monoclinic Nb2FeSi2 [C2/m, #12]; r²SCAN; elastic constant C11: 339 GPa; elastic constant C12: 158 GPa; elastic constant C13: 84.1 GPa; elastic constant C22: 286 GPa; elastic constant C23: 120 GPa; elastic constant C33: 366 GPa
tetragonal La2Pd3AgSi4 [P-4m2, #115]; r²SCAN; elastic constant C11: 206 GPa; elastic constant C12: 60.9 GPa; elastic constant C13: 95.6 GPa; elastic constant C33: 186 GPa; elastic constant C44: 70.0 GPa; elastic constant C66: 40.4 GPa
cubic Ba2MnTeO6 [Fm-3m, #225]; r2SCAN+U; elastic constant C11: 199 GPa; elastic constant C12: 92.9 GPa; elastic constant C44: 83.4 GPa
monoclinic BaMgP2O7 [P2_1/c, #14]; r²SCAN; elastic constant C11: 114 GPa; elastic constant C12: 50.0 GPa; elastic constant C13: 49.4 GPa; elastic constant C22: 154 GPa; elastic constant C23: 45.7 GPa; elastic constant C33: 62.8 GPa
monoclinic C7H7CaNO6 [C2/c, #15]; r2SCAN+rVV10; elastic constant C46: -0.6 GPa
monoclinic Cr2As3 [C2/m, #12]; r²SCAN; elastic constant C11: 178 GPa; elastic constant C12: 60.3 GPa; elastic constant C13: 23.7 GPa; elastic constant C22: 137 GPa; elastic constant C23: 44.7 GPa; elastic constant C33: 192 GPa
monoclinic Pd(NO3)2 [P2_1/c, #14]; r2SCAN+rVV10; elastic constant C44: 36.9 GPa; elastic constant C55: 12.4 GPa; elastic constant C66: 13.2 GPa; elastic constant C15: -6.8 GPa; elastic constant C25: -7.9 GPa; elastic constant C35: -10.5 GPa
monoclinic BaLaAgTe3 [P2_1/m, #11]; r2SCAN+rVV10; elastic constant C44: 16.5 GPa; elastic constant C55: 12.9 GPa; elastic constant C66: 31.5 GPa; elastic constant C15: -2.4 GPa; elastic constant C25: -1.2 GPa; elastic constant C35: -1.3 GPa